Calculations on YO (Fddd, No. 70) with r²SCAN yield an interband ε2 (3 eV) of 2.8 and an interband ε2 (5 eV) of 1.5.
With r2SCAN+rVV10, we obtain for Ga4Se3S (P6_3mc, No. 186) a shear modulus of 20.4 GPa, a Young's modulus of 50.7 GPa, a Poisson ratio of 0.24, a density of 4.78 g/cm³, a hydrostatic bulk modulus of 27.3 GPa and a universal anisotropy index of 3.4.
With r²SCAN, we obtain for Fe4SnAs12 (Im-3, No. 204) a net moment of 0.00 μB/atom.
Calculations on Y2ZnIn2 (Amm2, No. 38) with r²SCAN yield a net moment of 0.11 μB/atom.
With r²SCAN, we obtain for ZrPd2Ag (Pmmn, No. 59) a mean Bader basin volume (Zr) of 13.2 Å³, a mean Bader basin volume (Pd) of 18.4 Å³ and a mean Bader basin volume (Ag) of 17.0 Å³.
Calculations on Cs3Bi2F9 (P321, No. 150) with r²SCAN yield a distance to the next valence band of 1.48 eV.
Calculations on Pt14CuIn (Amm2, No. 38) with r²SCAN yield a states at the Fermi level per eV per atom of its element (Pt 5d) of 1.38, a states at the Fermi level per eV per atom of its element (Cu 3d) of 0.22, a states at the Fermi level per eV per atom of its element (In 5s) of 0.083 and a states at the Fermi level per eV per atom of its element (In 5p) of 0.15.
With r2SCAN+U+rVV10, we obtain for MnF4 (C2/c) an electrons per atom (filled shells, Mn 3d) of 4.6, a band centre from the valence band top (filled shells, Mn 3d) of -3.78 eV, an electrons per atom (filled shells, F 2p) of 5.5 and a band centre from the valence band top (filled shells, F 2p) of -2.61 eV.
With r2SCAN+U, we obtain for Cs2CeInCl6 (Pmmn, No. 59) a calculated band gap of 2.12 eV.
With r2SCAN+U, we obtain for LiCr2SbO6 (R3) a calculated band gap of 2.67 eV.
With r2SCAN+U+rVV10, we obtain for FeMoCl6 (P-31c) a hole mass (in the ab plane) of 10 m_e.
Calculations on CdVI4 (C2/m) with r2SCAN+U+rVV10 yield a nearest neighbours (V–I) of 2.87 Å and a nearest neighbours (Cd–I) of 2.97 Å.
With r²SCAN, we obtain for Sr2CaRh2 (Immm, No. 71) a states at the Fermi level per eV per atom of its element (Sr 4d) of 0.33, a states at the Fermi level per eV per atom of its element (Ca 3d) of 0.20 and a states at the Fermi level per eV per atom of its element (Rh 4d) of 0.37.
With HSE, we obtain for HfNi6Ge4 (P-6m2, No. 187) a calculated band gap of 0.00 eV.
Calculations on Ni4IrPt3 (C2/m) with r²SCAN yield a bulk modulus of 243 GPa.
Calculations on Cs2PuI4Cl2 (C2/m) with r2SCAN+U yield a field gradient Vzz (Cs) of -1.75 ×10²¹ V/m², a field gradient's asymmetry (Cs) of 0.60, a quadrupole coupling size (Cs) of 0.145 MHz, a highest NQR line (Cs) of 0.030 MHz, a field gradient Vzz (I) of 19.7 ×10²¹ V/m² and a field gradient's asymmetry (I) of 0.33.
With HSE, we obtain for Fe4B6O12S (Cm, No. 8) a calculated least direct gap of 3.55 eV.
With r²SCAN, we obtain for Sr2PdPt2 (C2/c, No. 15) a mean Bader charge (Sr) of 1.36 e, a mean Bader charge (Pd) of -0.62 e and a mean Bader charge (Pt) of -1.05 e.
Calculations on InGaF4 (C2/c, No. 15) with r²SCAN yield a hole mass (at 2° from c) of 0.51 m_e, a hole mass (along b) of 1.2 m_e and a hole mass (at 2° from the normal to the bc plane) of 9.5 m_e.
Calculations on FePd2Pt (P4/mmm, No. 123) with r²SCAN yield a unscreened plasma energy of free electrons of 5.73 eV, a least unscreened plasma energy over polarisations of 5.68 eV, a lowest plasmon of 23.28 eV, a plasmonic quality −ε1/ε2 at 633 nm of 0.31, a sunlight absorbed by an opaque piece of 32 % and a daylight through a 10 nm film of 14 %.
With r²SCAN, we obtain for CrFe7 (Fm-3m, No. 225) a nearest neighbours (Cr–Fe) of 2.58 Å and a nearest neighbours (Fe–Fe) of 2.58 Å.
With r2SCAN+rVV10, we obtain for Cs3SnSb3 (Cm, No. 8) a states at Fermi level with spin-orbit coupling of 0.02 per eV per atom.
Calculations on V6Mn5Ge (Immm, No. 71) with r²SCAN yield an electrons per atom (filled shells, V 3d) of 3.9, a band centre from the Fermi level (filled shells, V 3d) of -1.83 eV, an electrons per atom (filled shells, Mn 3d) of 5.8, a band centre from the Fermi level (filled shells, Mn 3d) of -2.43 eV, an electrons per atom (filled shells, Ge 4s) of 1.4 and a band centre from the Fermi level (filled shells, Ge 4s) of -9.47 eV.
Calculations on Zn3BeS4 (R3m, No. 160) with r²SCAN yield a gap slope with pressure of 56.7 meV/GPa, a calculated gap slope with log volume of -4.65 eV, a calculated least direct gap slope with log volume of -4.65 eV and a hydrostatic bulk modulus of 82.1 GPa.
Calculations on CaYAuZn (F-43m, No. 216) with r²SCAN yield a mean Bader charge (Ca) of 1.34 e, a mean Bader charge (Y) of 1.61 e, a mean Bader charge (Au) of -1.91 e and a mean Bader charge (Zn) of -1.04 e.
Calculations on La2Y4Sb3N2 (I4/mmm, No. 139) with r2SCAN+rVV10 yield a states at the Fermi level of 0.52 per eV per atom.
Calculations on Cu5Al2Si (I4/mmm) with r²SCAN yield a states at the Fermi level per eV per atom of its element (Cu 3d) of 0.097, a states at the Fermi level per eV per atom of its element (Al 3p) of 0.26 and a states at the Fermi level per eV per atom of its element (Si 3p) of 0.39.
Calculations on Na2NiCoF6 (P21/c) with r2SCAN+U yield a field gradient Vzz (Na) of -0.64 ×10²¹ V/m², a field gradient's asymmetry (Na) of 0.51, a quadrupole coupling size (Na) of 1.62 MHz, a highest NQR line (Na) of 0.842 MHz, a field gradient Vzz (Ni) of 0.157 ×10²¹ V/m² and a field gradient's asymmetry (Ni) of 0.62.
Calculations on thortveitite-type Mg2As2O7 (C2/m, No. 12) with r²SCAN yield a mean electron mass of 0.43 m_e.
With r2SCAN shifted to the HSE06 gap, we obtain for Cs2PdTeO6 (P-3m1, No. 164) a refractive index at long wavelengths of 1.94, an electronic permittivity of 3.76, a refractive index at 589 nm of 2.01, a birefringence at long wavelengths of 0.349, a birefringence at 589 nm of 0.421 and a Abbe number of 16.
With HSE, we obtain for FrKTe5 (Cm, No. 8) a calculated band gap of 0.96 eV.
Calculations on Ca2PdAl7 (P-4m2) with r²SCAN yield a reflectance (450 nm) of 63 %, a reflectance (550 nm) of 61 %, a reflectance (633 nm) of 59 % and a reflectance (650 nm) of 59 %.